formula & symmetry & system & functional & remark & result \\
\hline
Ga2SiS & #122 & +2% [100] uniaxial strain, lateral dimensions fixed & r2SCAN & - & lowest Γ-point phonon frequency excluding acoustic modes (imaginary reported as negative) 83.75 cm⁻¹; ε∞ (isotropic average) 10.31; directionally averaged long-wavelength refractive index 3.211 \\
HgP2 & #194 & - & HISS+SOC & doubtful: it relaxed to a cell whose proportions differ from the given one's by over 8% & lowest Γ-point phonon frequency excluding acoustic modes (imaginary reported as negative) 10.75 cm⁻¹ \\
AuCdAlTe3 & Cm & - & MACE-MPA-0 (machine-learned potential) & - & lowest Γ-point phonon frequency excluding acoustic modes (imaginary reported as negative) 24.47 cm⁻¹ \\
Ca2LaLu & P4mm & - & PET-OMat-S (machine-learned potential) & - & lowest Γ-point phonon frequency excluding acoustic modes (imaginary reported as negative) 76.51 cm⁻¹ \\
Ba2CN2BrI & #8 & at 1.5 GPa & r2SCAN & - & lowest Γ-point phonon frequency excluding acoustic modes (imaginary reported as negative) 58.72 cm⁻¹; ε∞ (isotropic average) 3.439; directionally averaged long-wavelength refractive index 1.854 \\
YAl3N4 & Pmm2 & - & r2SCAN & - & lowest Γ-point phonon frequency excluding acoustic modes (imaginary reported as negative) 155.7 cm⁻¹; ε∞ (isotropic average) 5.166; directionally averaged long-wavelength refractive index 2.273 \\
B2 NiMn & - & +1.6% [110] uniaxial strain & HSEsol & - & lowest Γ-point phonon frequency excluding acoustic modes (imaginary reported as negative) 254.0 cm⁻¹ \\
L12 Pd3Sn & Pm-3m & -0.75% biaxial strain in the (111) plane & PET-OMAD-S (machine-learned potential) & - & lowest Γ-point phonon frequency excluding acoustic modes (imaginary reported as negative) 115.2 cm⁻¹ \\
TiTaMoRh & #216 & - & PET-OMAD-S (machine-learned potential) & - & lowest Γ-point phonon frequency excluding acoustic modes (imaginary reported as negative) 158.3 cm⁻¹ \\
ScZn2SbSO5 & #1 & - & PBEsol & - & lowest Γ-point phonon frequency excluding acoustic modes (imaginary reported as negative) 86.72 cm⁻¹; ε∞ (isotropic average) 5.652; directionally averaged long-wavelength refractive index 2.377 \\
Rb2PbCl6 (rubidium hexachloroplumbate) & #164 & keeping the Cs2PbCl6 lattice & PBEsol & - & lowest Γ-point phonon frequency excluding acoustic modes (imaginary reported as negative) -25.08 cm⁻¹ \\
RbMg4P2As & P4/mmm & - & PBEsol & - & lowest Γ-point phonon frequency excluding acoustic modes (imaginary reported as negative) 33.48 cm⁻¹; ε∞ (isotropic average) 6.973; directionally averaged long-wavelength refractive index 2.641 \\
ZrPtS2Se2 & #164 & - & HSE06+D3(BJ) & - & lowest Γ-point phonon frequency excluding acoustic modes (imaginary reported as negative) 37.55 cm⁻¹ \\
TiMo3 & #71 & - & EAM (force field) & - & lowest Γ-point phonon frequency excluding acoustic modes (imaginary reported as negative) 155.8 cm⁻¹ \\
Co4Ga3Ge & P4/mmm & - & SevenNet-l3i5 (machine-learned potential) & - & lowest Γ-point phonon frequency excluding acoustic modes (imaginary reported as negative) 71.02 cm⁻¹ \\
Sn2S & #194 & - & HSE12 & - & lowest Γ-point phonon frequency excluding acoustic modes (imaginary reported as negative) -39.94 cm⁻¹ \\